TiO(SeO4) in Cc
functional: HSE06
theoretical Eg^dir: 4.44 eV

LiSbS2 in Cc, No. 9
functional: HSE06
theoretical Eg^dir: 1.01 eV

Rb2(NO2)Br in Cm
functional: r2SCAN+rVV10
theoretical Eg^dir: 3.15 eV

NdInS2 in R-3m, no spin
functional: r2SCAN+rVV10
remark: 4f levels left out
theoretical Eg^dir: 1.80 eV

KZnInCl4 in Pnma, No. 62
functional: HSE06
theoretical Eg^dir: 4.76 eV

CsKTa2S6 in P1
functional: HSE06
theoretical Eg^dir: 2.01 eV

Rb2BiSbTe4 in P2/m
functional: HSE06
theoretical Eg^dir: 1.80 eV

RbAg2PS4 in I-42m, No. 121
functional: r2SCAN+rVV10
theoretical Eg^dir: 2.00 eV